Simulation summary

compound, space group, system, theory, remark, lowest principal value of the saddle's elastic dipole less the ground state's orientation average (positive if it expands the crystal) [eV], middle principal value of the saddle's elastic dipole less the ground state's orientation average (positive if it expands the crystal) [eV], highest principal value of the saddle's elastic dipole less the ground state's orientation average (positive if it expands the crystal) [eV]
monoclinic hafnia, -, "diffusion of interstitial Mn, path: the lowest for long-range travel along one line, charge +2", HSE, a change of spin could lower the barrier; the supercell may bias an open shell's anisotropy; not checked against measurements, 0.8, 8.1, 18.7
body-centered cubic niobium metal, -, "diffusion of Nb-site Ge via Nb vacancies, path: the lowest for long-range travel", RPBE, an unconfirmed saddle; the same calculation in PBEsol missed its lab check, 1.0, 3.1, 3.1
α-Al2O3, R-3c, "C migration by the vacancy mechanism, path: the lowest for long-range travel, on O's site, paired with a vacancy of O, charge 0", GGA-PBEsol, a rival form or path lies close; not checked against measurements, -15.1, 7.8, 26.0
HfSiO4, I41/amd, "F migration by the vacancy mechanism, path: the lowest for long-range travel, on O's site, paired with a vacancy of O, charge +1", DD-r2SCAN, a rival form or path lies close; not checked against measurements, -3.6, -2.4, 4.6